r²SCAN run on Cr(Se₂O₅)(SeO₄) (Cc, monoclinic) finished: mean Bader effective charge Q_B of Cr = 2.12 e, mean Bader effective charge Q_B of Se = 2.41 e, mean Bader effective charge Q_B of O = -1.04 e